4H-SiC, O_i–S_C, 4H polytype, charge +1, spin 1/2, on the quasi-cubic site of C, about C1 symmetry, nucleus: C with 4 Si at 1.87 to 1.89 Å, 2.75 Å from the atom with the most spin | PBEsol on HSE06 geometries (remark: this charge is never the stable one) | ¹³C Fermi contact term a: 20.0 MHz | axial component b of the carbon-13 hyperfine tensor (A∥ = a + 2b): 4.84 MHz | local spin population from Voronoi analysis: 0.047 electrons
ferroelectric orthorhombic HfO2, Y_Hf–C_O, charge 0, spin 1/2, on the O site with 4 Hf at a mean 2.18 Å, about C1 symmetry, nucleus: C with 1 O at 1.44 Å, 3 Hf at 2.21 to 2.38 Å and 1 Y at 2.59 Å, part of the defect and with the most spin | HSE06 (remark: the electron may be partly the host's own) | ¹³C Fermi contact term a: 59.8 MHz | axial component b of the carbon-13 hyperfine tensor (A∥ = a + 2b): 64.5 MHz | local spin population from Voronoi analysis: 0.662 electrons | PAW-sphere s spin population of the atom: 0.020 electrons | p-projected spin magnetization within the atom's PAW sphere: 0.346 electrons
monoclinic ZrO2 (space group P21/c, no. 14), C_O–C_O, charge +1, spin 1/2, on the O site with 3 Zr at a mean 2.09 Å and the O site with 3 Zr at a mean 2.09 Å, about C1 symmetry, nucleus: C with 1 C at 1.29 Å and 3 Zr at 2.33 to 2.67 Å, part of the defect and with the most spin | r²SCAN on HSE06 geometries (remark: in a test radical the isotropic part was over 25% off the all-electron value) | ¹³C Fermi contact term a: 10.1 MHz | axial component b of the carbon-13 hyperfine tensor (A∥ = a + 2b): 19.5 MHz
C (space group Fd-3m), Si on C's site next to a vacancy of C, charge -1, spin 1/2, about C2h symmetry, nucleus: C with 4 C at 1.54 to 1.56 Å, 2.49 Å from the atom with the most spin, mean of 4 alike | r²SCAN on HSE06 geometries (remark: in a test radical the isotropic part was over 25% off the all-electron value) | ¹³C Fermi contact term a: 7.00 MHz | axial component b of the carbon-13 hyperfine tensor (A∥ = a + 2b): 1.67 MHz
hexagonal La2O3, C_O center, charge 0, spin 1, on the O site with 6 La at a mean 2.73 Å, about C2h symmetry, nucleus: C with 6 La at 2.79 to 2.80 Å and 6 O at 3.13 to 3.20 Å, part of the defect and with the most spin | r²SCAN on HSE06 geometries (remark: in a test radical the isotropic part was over 25% off the all-electron value) | ¹³C Fermi contact term a: 70.6 MHz | axial component b of the carbon-13 hyperfine tensor (A∥ = a + 2b): -31.0 MHz
α-Al2O3, Zr_Al–C_Al, charge +1, spin 1/2, about C3 symmetry, nucleus: C with 3 O at 1.39 Å, part of the defect and with the most spin | r²SCAN on HSE06 geometries (remark: this charge is never the stable one; in a test radical the isotropic part was over 25% off the all-electron value) | ¹³C Fermi contact term a: 550 MHz | axial component b of the carbon-13 hyperfine tensor (A∥ = a + 2b): 78.7 MHz
cubic BN, H_i–C_N, charge -1, spin 1/2, about Cs symmetry, nucleus: C with 4 B at 1.52 to 1.56 Å, part of the defect, 1.52 Å from the atom with the most spin | r²SCAN on HSE06 geometries (remark: this charge is never the stable one; in a test radical the isotropic part was over 25% off the all-electron value) | ¹³C Fermi contact term a: -12.0 MHz | axial component b of the carbon-13 hyperfine tensor (A∥ = a + 2b): 3.03 MHz
AlN, C_N–Be_Al, charge -1, spin 1/2, about C3v symmetry, nucleus: C with 3 Al at 1.90 Å, part of the defect and with the most spin | r²SCAN on HSE06 geometries (remark: in a test radical the isotropic part was over 25% off the all-electron value) | ¹³C Fermi contact term a: 82.4 MHz | axial component b of the carbon-13 hyperfine tensor (A∥ = a + 2b): 56.8 MHz